DFT results

According to HSE, Sb substituting for Ge (site 1 of 5) in Sn3Si5C3Ge5 (space group Pm) (1 in 10) has a substitution energy of 1.1 eV.

At the GGA-PBEsol level, an In substitutional on Cd (site 7 of 7) in Cd$_7$Se$_5$Te$_2$ (space group R3m) (1 in 21) shows a substitution energy of 0.7 eV.